DFT results

According to r2SCAN+rVV10, BiCuO2 [P21/m] has a volume per atom of 15.8 Å³ per atom.
According to r2SCAN+rVV10, the monoclinic P₄O₈ (1 1 1) surface [C2/c] has a surface energy σ of 0.21 J/m^2.
At the DFT-r2SCAN level, rhombohedral Zr₃O [R3̄c] shows a total magnetic moment per atom of 0.00 μB per atom.
According to r2SCAN+rVV10, rhombohedral Al₂GeTe [R3̄m] has a formation energy of -0.22 eV atom⁻¹.